Task: estimate the r2SCAN+U result for Co2SiO4 (cobalt(II) orthosilicate) (Pnma).
Answer: mean Bader charge on cobalt atoms 1.43 e, mean Bader charge on silicon atoms 3.30 e and mean Bader charge on oxygen atoms -1.54 e